Simulation summary

When a neutral tellurium vacancy (V$_{Te}$) in Zr$_6$IrTe$_2$ (P31m) (27-atom cell, from the pure elements) is calculated with PBEsol, the ΔE$_f$ is 4.26 eV.

When neutral selenium on the magnesium site (Se$_{Mg}$) (site 1 of 3) in Mg$_3$S$_2$Se (Cc) (48-atom cell, from the pure elements) is calculated with BEEF-vdW, the ΔE$_f$ is 4.60 eV.

When lanthanum substituting for yttrium (La$_{Y}$) in YAlO$_3$ (yttrium orthoaluminate) (Pnma) (1 in 8) is calculated with HSE06, the unit-cell edge length a is 5.324 Å, the length of lattice vector b is 7.396 Å, the lattice parameter c is 5.200 Å, the average bond length at the dopant site (8 nearest neighbors) is 2.498 Å and the change in average atomic volume is 1.084 %.

We ran r2SCAN on SmTlS$_2$ (R$\bar{3}$m) and found that its D(E) averaged from about 0.4 eV below to about 0.4 eV above E$_F$ is 0.613 states/eV per atom, its spin polarization near E$_F$ is 84.25 % and its largest on-site spin moment is 5.183 μB.

We ran LDA on Ta$_5$CdSe$_{12}$ (P31m) (far pair) and found that its D(E) averaged from about 0.4 eV below to about 0.4 eV above E$_F$ is 0.526 states/eV per atom.

When selenium substituting for chlorine (Se$_{Cl}$) in CsAgBr$_2$Cl (I4/mmm) (1 in 6) is calculated with r2SCAN, the unit-cell edge length a is 7.644 Å, the lattice parameter c is 10.63 Å, the avg. dopant–NN distance is 2.493 Å and the change in average atomic volume is -1.891 %.

When a neutral nitrogen vacancy (Vac$_{N}$) (site 4 of 6) in Hf$_3$Zr$_2$VN$_6$ (P4mm) (48-atom cell, from the pure elements) is calculated with r2SCAN (remark: not the ground state), the ΔE$_f$ is 3.93 eV.

We ran HSE06 on a sheet of MnSnSe4 (P2/m) (1 layer) and found that its net magnetization is 0.50 Bohr magnetons per atom.